Computed values

| formula | case | functional | remark | QCC C_Q for Zn-67 [MHz] |
|---|---|---|---|---|
| underdense amorphous InGaZnO4 of density 5.24 g/cm³ | Zn atom (bonded to 4 O; 3.94 Å from the defect) at interstitial H (charge -1; as a hydroxyl; nearest metals Zn at 2.5 Å, Ga at 2.7 Å, In at 2.9 Å, Ga at 3.3 Å and Ga at 3.6 Å) | LAK on r2SCAN geometries | such values missed their lab check; a learned potential made the glass; metals trap two of the electrons, and in HSE06 such forms are almost never as stable as charge +1; includes a lasting rearrangement of the glass | 45.3 |